First-principles data

| Formula | Symmetry | System | Theory | Result |
|---|---|---|---|---|
| CuInGa4Te8 | P-42m | at 300 K | r2SCAN+rVV10 | lattice thermal conductivity 4.4 W/(m K); isotopically pure lattice thermal conductivity 4.4 W/(m K); lattice thermal conductivity in 100 nm grains 2.6 W/(m K); lattice thermal diffusivity 3.3 mm²/s; isochoric heat capacity 1.31 MJ/(m³ K); heat capacity weighted anharmonic linewidth percent of frequency 1.4 |
| hexagonal Cs₂NaFeF₆ | - | - | r2SCAN+U | highest phonon frequency 519 cm-1; highest longitudinal phonon frequency at gamma 517 cm-1; mean phonon frequency 213 cm-1; Debye temperature of the mean phonon frequency 409 K; widest phonon gap 44 cm-1; zero point energy 39.7 meV/atom |
| AlNbO₄ | C2/m | - | HSE | electronic permittivity 3.75; refractive index 1.94; birefringence 0.043; reflectance below the gap 0.102; electronic polarisability 8.06 Å³ per formula unit |
| Pr₄Si₃S₁₂ | R3c | - | r²SCAN | rms displacement at 298 K (Pr, c) 0.113 Å; rms displacement at 298 K (Pr, perpendicular to c) 0.112 Å; rms displacement at 298 K (Si, c) 0.092 Å; rms displacement at 298 K (Si, perpendicular to c) 0.091 Å; rms displacement at 298 K (S, c) 0.105 Å; rms displacement at 298 K (S, perpendicular to c) 0.110 Å |